Simulation summary

Within r2SCAN+rVV10 with the gap of HSE06, with independent particles, monoclinic In5As3S3 (space group Cm) is found to have a max. principal optical refractive index extrapolated to zero photon energy of 2.87 and an E0 (Wemple-DiDomenico model) of 4.0 eV.